DFT results

[r²SCAN] NbV3Mo2Si2 [Pmm2], +1.5% uniaxial strain along [010], other dimensions held: mean nearest-neighbour (NN) spacing = 2.477 Å, smallest first-neighbour distance of molybdenum = 2.469 Å, maximum first-shell bond length around molybdenum = 2.956 Å
[rev-vdW-DF2] Zr2Hf2SSe7 [P3m1], cell parameters taken from Hf2Ti2SSe7: mean nearest-neighbour (NN) spacing = 2.633 Å, avg. NN distance at the Zr site (6 neighbors) = 2.659 Å
[HSE06] LuCaNaH6 [P-6], (11-20) in-plane biaxial strain of +1.6%, no out-of-plane cell relaxation: mean nearest-neighbour (NN) spacing = 2.208 Å, smallest first-neighbour distance of hydrogen = 2.172 Å, maximum first-shell bond length around hydrogen = 2.640 Å
[r²SCAN] TiAg6Al5 [Cmmm], on the lattice of TiRu6Al5: mean nearest-neighbour (NN) spacing = 2.551 Å, Ag-site bond distance averaged over the first neighbor shell = 2.685 Å